Computed values

HSE run on V_GaH_2 complex near the Al2O3/GaN(0001) interface, 3.4 Å deep in GaN, interface 1, Ga-face (0001) GaN/Al2O3 (remark: one site in one model; the defect moves or rebonds away from this site; includes a wider rearrangement of the stack; an unsure charge correction; not checked against measurements) finished: binding energy (positive if bound) relative to 2 separate atoms of interstitial H 5.1 Å into the GaN (Fermi level at the VBM of GaN) = 1.95 eV